Calculated properties

clean W(110) + 4.7 F/nm², recoil ejection of WF from the surface, WF kicked as a unit along the outward surface normal, shared ligands included, bound by 10 W-W, 1 W-F and 1 F-W bonds, W 1.52 Å below the topmost atom, 0.85 nm² supercell, T = 0 K, one 11.75 eV recoil trajectory; r²SCAN molecular dynamics; rise of the WF (at 175.04 fs): 3.52 Å; rise of the WF (at 233.88 fs): 4.01 Å